First-principles data

Ga6Se5S (space group P3m1, trigonal), ε_[1-100] = +2.4%, uniaxial
functional: HSE06+D3(BJ)
remark: without LO-TO splitting
highest phonon wavenumber at q = 0 (without LO–TO splitting): 334 1/cm